Calculations on an O atom (bonded to 2 In and 1 Zn; 3.01 Å from the defect) at an O vacancy holding one H (charge -1; as H on metal; the missing O was bonded to 2 In and 1 Ga; nearest metals Ga at 1.6 Å, In at 2.1 Å, In at 2.7 Å, Ga at 3.5 Å and Ga at 3.6 Å) in amorphous InGaZnO4 (cooled at 270 K/ps) with HSE06 on r2SCAN geometries (remark: such values missed their lab check; a learned potential made the glass; it may ionize in a larger cell; metals trap two of the electrons, and in HSE06 such forms are almost never as stable as charge +1) yield a ¹⁷O QCC (C_Q) of 5.75 MHz.